Computed values

## NiSc (space group No. 123), biaxially strained by +3% in the (001) plane
rev-vdW-DF2 results
density of states within about 0.4 eV of the Fermi level: 0.719 states/eV per atom

## Ta3Sb (space group No. 223)
AM05 results
density of states within about 0.4 eV of the Fermi level: 0.453 states/eV per atom

## PbGeCSi (space group No. 160), substitutional P on the C site, doped with 14.3% phosphorus
LAK results
density of states within about 0.4 eV of the Fermi level: 0.117 states/eV per atom

## TaWTe4 (space group P-6m2), Sb substituting for Te (next to 3 Ta), 6.25% Sb
rev-vdW-DF2 results
density of states within about 0.4 eV of the Fermi level: 0.461 states/eV per atom

## TaZrSe4 (space group No. 15)
LAK results
density of states within about 0.4 eV of the Fermi level: 0.377 states/eV per atom

## ZrOsP (space group No. 157)
PBEsol results
remark: doubtful: the average over energy may be far from the value at the Fermi level itself, and can even change the other way
density of states within about 0.4 eV of the Fermi level: 0.470 states/eV per atom

## Al (aluminium) (space group No. 139)
PBEsol results
density of states within about 0.4 eV of the Fermi level: 0.391 states/eV per atom

## SrFeCO2 (space group No. 123), substitutional N on the C site, doped with 16.7% nitrogen
PBE results
density of states within about 0.4 eV of the Fermi level: 0.356 states/eV per atom
spin polarisation near the Fermi level: -23.22 %
net spin moment of the cell: 10.68 μB
largest spin moment on one atom: 2.399 μB

## HfTiNb2N4 (space group No. 25), neutral missing Ti atom, calculated in a cell of 32 atoms
PBEsol results
density of states within about 0.4 eV of the Fermi level: 0.375 states/eV per atom

## AgAu7 (space group No. 225)
r2SCAN+D3(BJ) results
density of states within about 0.4 eV of the Fermi level: 0.271 states/eV per atom

## Mg2AsH (space group No. 123), neutral H self-interstitial, calculated in a cell of 32 atoms
PBEsol results
remark: doubtful
density of states within about 0.4 eV of the Fermi level: 0.131 states/eV per atom

## TaWSe4 (space group No. 187), substitutional Sc on the Ta site, site fraction 1/4
PBE+D3(BJ) results
density of states within about 0.4 eV of the Fermi level: 0.301 states/eV per atom

## AgO (silver monoxide) (space group No. 131), substitutional S on the O site, site fraction 1/16
PBE results
density of states within about 0.4 eV of the Fermi level: 0.492 states/eV per atom

## TaRuN (space group No. 129)
PBEsol results
density of states within about 0.4 eV of the Fermi level: 0.697 states/eV per atom

## TaMoS2Se2 (space group P3m1), Al substituting for Mo, 1 in 4
r2SCAN+rVV10 results
density of states within about 0.4 eV of the Fermi level: 0.545 states/eV per atom

## B-phase vanadium(IV) oxide
PBEsol results
density of states within about 0.4 eV of the Fermi level: 0.407 states/eV per atom
spin polarisation near the Fermi level: 91.78 %
largest spin moment on one atom: 1.163 μB

## NbVN2 (space group No. 187)
LDA results
density of states within about 0.4 eV of the Fermi level: 0.220 states/eV per atom

## NbWS2Se2 (space group No. 187), substitutional Sb on the Se site, site fraction 1/8
vdW-DF results
remark: doubtful
density of states within about 0.4 eV of the Fermi level: 0.524 states/eV per atom

## B2 CoAl (space group Pm-3m), neutral Co-on-Al antisite, 32-atom cell
r2SCAN results
density of states within about 0.4 eV of the Fermi level: 0.418 states/eV per atom
spin polarisation near the Fermi level: 29.52 %
net spin moment of the cell: 6.383 μB
largest spin moment on one atom: 2.127 μB

## NbV2WSi8 (space group No. 47), substitutional Mn on the vanadium site, site fraction 1/4
PBE results
density of states within about 0.4 eV of the Fermi level: 0.338 states/eV per atom

## Hf2AlTiC4 (space group No. 47)
LDA results
density of states within about 0.4 eV of the Fermi level: 0.291 states/eV per atom

## TiTaC2 (space group No. 123), neutral missing Ta atom, calculated in a cell of 32 atoms
RPBE results
density of states within about 0.4 eV of the Fermi level: 0.268 states/eV per atom

## CsOs2O6 (space group I41/amd)
PBEsol results
remark: doubtful: the average over energy may be far from the value at the Fermi level itself, and can even change the other way
density of states within about 0.4 eV of the Fermi level: 0.613 states/eV per atom

## PtPBr (space group No. 156), substitutional S on the Br site, site fraction 1/9
rev-vdW-DF2 results
density of states within about 0.4 eV of the Fermi level: 0.247 states/eV per atom

## CoNiSi4 (space group No. 2), neutral missing Si atom (site 2 of 4), calculated in a cell of 36 atoms
PBE results
density of states within about 0.4 eV of the Fermi level: 0.268 states/eV per atom

## PbSi3 (space group No. 160)
PBEsol results
density of states within about 0.4 eV of the Fermi level: 0.149 states/eV per atom

## Pt3Zn3Ge2 (space group No. 6), substitutional Mg on the Zn site (next to 5 Pt and 1 Zn), doped with 16.7% magnesium
optB88-vdW results
density of states within about 0.4 eV of the Fermi level: 0.318 states/eV per atom

## HfIr3 (space group No. 221), neutral O in an interstitial position, calculated in a cell of 32 atoms
MS2 results
density of states within about 0.4 eV of the Fermi level: 0.618 states/eV per atom

## PdAuSn8 (space group No. 5)
PBEsol results
density of states within about 0.4 eV of the Fermi level: 0.401 states/eV per atom

## HfZr3CN3 (space group No. 107), substitutional O on the N site (next to 1 Hf and 5 Zr), doped with 8.33% oxygen
RPBE results
density of states within about 0.4 eV of the Fermi level: 0.261 states/eV per atom

## W2MoSi6 (space group No. 69), neutral missing Si atom (next to 1 Mo, 5 Si and 4 W), calculated in a cell of 27 atoms
r2SCAN+SOC results
density of states within about 0.4 eV of the Fermi level: 0.336 states/eV per atom

## GeSi3C3Sn (space group No. 156), neutral missing Ge atom, calculated in a cell of 32 atoms
LDA results
density of states within about 0.4 eV of the Fermi level: 0.108 states/eV per atom